Computed values

At the r2SCAN level, sulfur at the phosphorus position in ZnGePAs in #24 (1 of 8 replaced) shows a cell parameter a of 5.576 angstrom, a cell length b of 5.559 angstrom, a cell parameter along the c axis of 11.02 angstrom, an average distance from the dopant site to its 4 nearest neighbors of 2.444 angstrom and an atomic volume change ΔΩ/Ω_0 of 0.794 %.

At the rVV10 level, a freestanding sheet of manganese tin sulfide Mn2SnS6 in #12 (2L) shows a maximum site-projected spin moment of 2.883 μ_B.

At the N12 level, NiPdPt2Fe2Mn4 in #107 shows a D(E) averaged from about 0.4 eV below to about 0.4 eV above E_F of 1.030 states/eV per atom, a degree of spin polarisation around E_F of -8.80 % and a maximum site-projected spin moment of 3.588 μ_B.

According to PBEsol, platinum at the vanadium position in magnesium vanadium oxide Mg3V2O8 in #64 (1 of 4 replaced) (remark: doubtful: the cell isn't fully relaxed) has a total magnetic moment per cell of 1 μ_B and a maximum site-projected spin moment of 0.325 μ_B.

At the HSE06+D3 level, a freestanding sheet of copper zirconium sulfide Cu2ZrS3 in #11 (3L) shows a computed direct gap E_g,dir of 1.557 eV.

At the HSEsol level, SrLa3Zn2 intermetallic in #123 shows a D(E) averaged from about 0.4 eV below to about 0.4 eV above E_F of 0.892 states/eV per atom.

At the mBJ level, cobalt at the gallium position in wurtzite GaP in #186 (1 of 18 replaced) shows a total magnetic moment per cell of 2 μ_B and a maximum site-projected spin moment of 1.999 μ_B.

According to r2SCAN, neutral indium on the antimony site (site 1 of 5) in AlIn6As2Sb5 in #8 (42-site supercell) (remark: doubtful: the moment doesn't fit the electron count, so bands are partly filled on this k-mesh) has a computed E_LUMO − E_HOMO of 0.000 eV.